First-principles data

* Pt2Ba6Se (space group No. 146): DFT (r2SCAN) distance between the nearest barium and platinum atoms 3.15 Å, distance between the nearest barium and selenium atoms 3.28 Å
* MnCrB4 (space group No. 191): DFT (r2SCAN) V/N 7.9 Å³ per atom
* RuInCu2O6 (space group No. 15): r²SCAN+U maximum sphere-projected spin moment 1.30 μB, min E(other magnetic orders) − min E(altermagnetic orders) -50 meV per magnetic atom
* NiZr2N (space group No. 63): DFT (r2SCAN) C_abs/V of a small sphere in water (400–700 nm) 15 μm²/μm³, C_abs/V of a small sphere in water (700–1350 nm) 6.0 μm²/μm³
* CoPd2Al3 (space group P4/mmm): DFT (r2SCAN) plasma energy 5.68 eV, rms Fermi velocity ⟨v_F²⟩^(1/2) 7.16 ×10⁵ m/s, resistivity–mean free path product (ρλ) 11.7 ×10⁻¹⁶ Ω m², smallest intraband plasma frequency 3.23 eV, maximum plasma frequency 6.57 eV, ρλ along the most favorable axis 8.96 ×10⁻¹⁶ Ω m²
* Cu3Se2Cl2 (space group No. 10): DFT (r2SCAN) main component Vzz of the EFG tensor at Se 41.7 ×10²¹ V/m², EFG asymmetry parameter η at the Se site 0.22, main component Vzz of the EFG tensor at Cl 6.33 ×10²¹ V/m², EFG asymmetry parameter η at the Cl site 0.17, absolute value of eQV_zz/h at the chlorine nucleus 12.5 MHz, frequency of the uppermost Cl NQR line 6.28 MHz
* C15H8Cl5NO (space group P-1): hybrid DFT (HSE06) calculated E_gap 3.79 eV
* FeCdK2Cl6 (space group No. 2): r²SCAN+U+rVV10 shifted to the HSE06 gap threshold energy for direct absorption of 1 per micrometer 4.42 eV, calculated absorption onset relative to the band gap 1.02 eV, threshold energy for direct absorption of 10 per micrometer 4.95 eV, direct absorption coefficient at 589 nm 0.00 per μm, limiting efficiency of a 0.5-micrometre-thick solar cell based on the direct absorption spectrum 0.1 %